At the r²SCAN+rVV10 level, the reaction SiMe3(NEt2) → C7H18NSi* + H* (by C-H scission; SiMe3(NEt2) = (diethylamino)trimethylsilane) on W (110), bare (1.13 nm² surface unit cell) shows a transition-state Bader charge of the reacting W atom of 0.23 e, a transition-state Bader charge of the reacting C atom of -0.99 e and a transition-state Bader charge of the reacting H atom of -0.10 e.